1. In3Au2Sb [R3m, #160], (0001) biaxial strain, ε = +2%: DFT (PBE) (remark: doubtful) energy difference ΔE with respect to the unstrained lattice 4.706 meV atom⁻¹
2. PtRu2 [Immm, #71]: DFT (PBE) unit-cell edge length a 2.725 Å, b 3.826 Å, length of lattice vector c 8.266 Å, D_calc 15.31 g/cm³, average nearest-neighbor distance 2.663 Å